[r2SCAN meta-GGA] amorphous InGaZnO₄ quenched at 270 K/ps, O atom (neighbours Ga at 1.82 Å (which has 3 O), Ga at 1.83 Å (4 O), Zn at 2.02 Å (5 O); 2.79 Å from the defect) at an O vacancy (charge +1; the missing O was bonded to 1 Ga and 2 Zn; nearest metals Ga at 1.6 Å, Zn at 2.0 Å, Zn at 2.4 Å, Ga at 2.7 Å and Ga at 2.7 Å) (remark: a learned potential made the glass; this form is never the stable one in HSE06): s-projected atomic spin population (PAW sphere) = 0.007 electrons, p contribution to the atom's net spin in its projector augmented-wave (PAW) sphere = 0.040 electrons